When Al on Si's site next to interstitial F in 4H-SiC (P63mc) (4H polytype, charge -1, spin 1/2, on the hexagonal site of Si, about C1 symmetry, nucleus: Si with 4 C at 1.83 to 1.89 Å, 1.83 Å from the atom with the most spin, mean of 2 alike) is calculated with DD-PBE0 on HSE06 geometries (remark: this charge is never the stable one; the isotropic part lacks core polarization), the isotropic ²⁹Si hyperfine coupling a is 26.3 MHz and the axial ²⁹Si hyperfine coupling b (A∥ = a + 2b) is -1.19 MHz.